Calculated properties

The Be-Be pair (Be_C–Be_C) in cubic diamond (carbon) (charge state 0, S = 1, approximately C_3v symmetry) was studied in r²SCAN on HSE06 geometries (remark: such values missed their lab check; not corrected for spin contamination), where its zero-field splitting D (spin-spin part only) equals 1423 MHz and its size of the zero-field splitting E (spin-spin part only) equals 0.00 MHz.